DFT results

| Crystal | Symmetry | Case | Theory | Remark | Result |
|---|---|---|---|---|---|
| 3C-carborundum | - | iron interstitial migration, net charge 0, unpaired electrons: 2 | hybrid DFT (HSE06) | this method missed its lab check | migration energy for three-dimensional diffusion 2.65 eV |
| GaAlP2 | P-4m2 | Al migration by the interstitial mechanism, charge: 3, path: the easiest | r²SCAN on a learned potential's paths | - | activation energy for migration 1.26 eV |
| corundum aluminium oxide | - | hydrogen interstitial migration, singly positive | hybrid DFT (HSE06) | this method missed its lab check | migration energy for three-dimensional diffusion 0.87 eV |
| HfSiO4 | - | F migration by the vacancy mechanism, zircon-type, on O's site, paired with a vacancy of O, charge +1 | CCSD(T) embedded in RPA+ | In earlier runs, with structures that HSE06 relaxed itself, its barrier was 4.30 eV, so r2SCAN's may not suit this or the later methods; this method missed its lab check | migration energy for three-dimensional diffusion 4.42 eV |
| ordered zincblende In₀.₅Ga₀.₅As | - | vacancy-mediated selenium diffusion on the arsenic sublattice, doubly positive | RPA+ on r²SCAN's orbitals | The guest and the vacancy have formal charges of one sign, so they may repel, and be kept together only by the definition; this method missed its lab check | E_m in the (0 0 1) plane 2.48 eV |
| La2O3 | P-3m1 | Si migration by the interstitial mechanism, hexagonal, charge 0 | hybrid DFT (HSE06) | - | E_m in the (0 0 1) plane 1.00 eV |
| ZnO | - | As migration by the interstitial mechanism, wurtzite, charge +3 | DFT (r2SCAN) | In r2SCAN a form with the displaced host atom further from the guest, or the host further rearranged, lies up to 0.4 eV below the lowest compact form; this method missed its lab check | E_m in the (0 0 1) plane 0.90 eV |
| anatase titania | - | nitrogen interstitial migration, singly negative | RPA+ on HSE06's orbitals | this method missed its lab check | E_m in the (0 0 1) plane 2.04 eV |